When Cr<sub>5</sub>W<sub>3</sub> [P4/mmm] is calculated with PET-OMat-S (machine-learned potential), the Hill shear modulus is 115.7 GPa, the aggregate Young's modulus Y (VRH) is 301.3 GPa, the single-crystal elastic constant C11 is 448.6 GPa, the single-crystal elastic constant C12 is 147.3 GPa, the single-crystal elastic constant C13 is 158.5 GPa and the single-crystal elastic constant C33 is 452.4 GPa.
When ScAsO<sub>4</sub> [Pbcn] is calculated with PBEsol, the transverse sound velocity v<sub>t</sub> of the polycrystalline aggregate is 3.505 km/s and the θ<sub>D</sub> from elastic constants is 532.7 K.
When wurtzite BP [P63mc] (+2% uniaxial strain along [11-20]) is calculated with LDA, the calculated band gap is 0.82 eV. In experiments on unstrained BP (phase not stated), the band gap is 2.1 eV (indirect, approximate).
We ran r²SCAN on ordered Sn<sub>0.5</sub>Si<sub>0.5</sub>O<sub>2</sub> [I4<sub>1</sub>/a] and found that its static dielectric constant is 17.0.
We ran r2SCAN+rVV10 on Ga<sub>7</sub>N<sub>2</sub>P<sub>4</sub>As [R3m] and found that its E<sub>form</sub> is -0.32 eV atom⁻¹.
When ZnPdLa<sub>2</sub>As<sub>2</sub>O<sub>2</sub> [P-4m2] ([100] axis strained uniaxially by -0.8%) is calculated with HSE06, the density of states within about 0.2 eV of the Fermi energy is 0.333 states/eV per atom, the energy relative to the unstrained structure is 0.392 meV atom⁻¹ and the σ (uniaxial, tension positive) is -0.873 GPa.
When Cd<sub>6</sub>Se<sub>3</sub>Te<sub>2</sub>S [P31m] is calculated with PET-MAD-S 1.6 (machine-learned potential), the average volume per atom is 30.2 A^3/atom.
When Ni2PdS4 [Cmmm] (at 12 GPa) is calculated with r²SCAN, the lattice constant a is 6.390 Å, the b is 9.210 Å, the unit cell dimension c is 3.340 Å, the D<sub>calc</sub> is 5.947 g/cm^3, the average nearest-neighbour interatomic distance is 2.311 Å and the shortest S–neighbor distance in the first coordination shell is 2.303 Å.
When Hf<sub>5</sub>Ta<sub>2</sub> [I4/mmm] is calculated with PBEsol, the density of states within about 0.2 eV of the Fermi energy is 1.443 states/eV per atom.
When BaTiF6 [R-3m] is calculated with PBEsol, the static dielectric constant is 13.0.
When In<sub>2</sub>RhPd [P4/mmm] is calculated with vdW-DF-cx, the E<sub>form</sub> is -0.40 eV atom⁻¹.
When SnPo [F-43m] is calculated with PBEsol+SOC, the density of states within about 0.2 eV of the Fermi energy is 0.384 states/eV per atom, the mean carrier speed at the Fermi energy is 5.426 10⁵ m/s, the single-crystal elastic constant C11 is 23.26 GPa, the single-crystal elastic constant C12 is 25.40 GPa and the single-crystal elastic constant C44 is -8.91 GPa.
We ran PBEsol on InKO<sub>2</sub> [P6<sub>3</sub>/mmc] and found that its Hill shear modulus is 49.94 GPa, its aggregate Young's modulus Y (VRH) is 127.7 GPa, its single-crystal elastic constant C11 is 187.6 GPa, its single-crystal elastic constant C12 is 74.61 GPa and its single-crystal elastic constant C13 is 45.73 GPa.
When PbSrSSe [R3m] is calculated with mTASK, the m<sub>e</sub>* is 0.33 mₑ.
We ran PBEsol+DMFT on W3VCN [Imm2] (-3% biaxial strain in the (010) plane) and found that its largest long-lived d-shell local moment in the paramagnetic state is 0.126 μB, its largest unscreened (instantaneous) d-shell local moment is 1.771 μB and its quasiparticle mass enhancement is 1.100.
When GaO [Immm] is calculated with WC, the average volume per atom is 13.7 A^3/atom.